According to GGA-PBE, Cd₂SeS (P4̄m2) (+0.75% (001) biaxial strain) has a strain normal to the (001) plane of -1.043 %.
At the r²SCAN level, TiTa₂Nb₂Ru₅ (P4/mmm) (+1.5% (001) biaxial strain) shows a strain normal to the (001) plane of -1.703 %.
According to GGA-PBEsol, Ca₂CoAg (P4/mmm) (+2% (001) biaxial strain) has a strain normal to the (001) plane of -2.500 %.
At the GGA-PBE level, LaAlO₃ (I4/mcm) (+3% (001) biaxial strain) shows a strain normal to the (001) plane of -2.108 %.
According to GGA-PBE, WGeSi (I4mm) (+1% (001) biaxial strain) has a strain normal to the (001) plane of -0.407 %.
According to GGA-PBEsol, In3GaAl2Sb6 (P-4m2) (-1% biaxial strain in the (001) plane) has a strain normal to the (001) plane of 1.060 %.
According to GGA-PBEsol, ThCr2Si2-type BaNi₂As₂ (+2.25% (001) biaxial strain) has a strain normal to the (001) plane of -3.090 %.
At the GGA-PBE level, NbW₂ (I4/mmm) (+0.8% (001) biaxial strain) shows a strain normal to the (001) plane of -0.657 %.
At the LDA level, Zn₅S₄Te (I4̄m2) (-1.5% (001) biaxial strain) shows a strain normal to the (001) plane of 1.858 %.
According to GGA-PBE, Al₂AsSb (P4̄m2) (-1% (001) biaxial strain) has a strain normal to the (001) plane of 0.934 %.
According to GGA-PBE, RhNiCu (I4mm) (+2% (001) biaxial strain) (remark: doubtful) has a strain normal to the (001) plane of -3.119 %.
At the GGA-PBEsol level, FePdNi6 (P4/mmm) (+3% biaxial strain in the (001) plane) shows a strain normal to the (001) plane of -3.677 %.